DFT results

## Bi3VO7 [P-1]
r²SCAN+rVV10 results
mass per unit volume: 7.95 g/cm3
E_compound − E_competing phases: -13 meV atom⁻¹
E_coh per atom: 4.77 eV per atom